bare W(110) versus amorphous Si3N4 with 4.3 NH2 and 4.3 NH per nm², initial uptake of tetraisopropoxohafnium after the inhibitor bis(dimethylamino)dimethylsilane (100 Pa; a full layer wherever it stays), precursor at 10 Pa
functional: transition-state theory on r²SCAN+rVV10 (no better than guessing on published processes)
remark: this method missed its lab check on sticking probabilities; first steps on ideal surfaces, not a film's selectivity; one patch of a glass that a learned potential made; the slab has a lower form; this approach missed its lab check on selectivity; uptake on W(110) may be too high
log10 of the uptake rate on W(110) over that on Si3N4 (150 °C): -14.1
log10 of the uptake rate on W(110) over that on Si3N4 (250 °C): -13.3
log10 of the uptake rate on W(110) over that on Si3N4 (350 °C): -12.3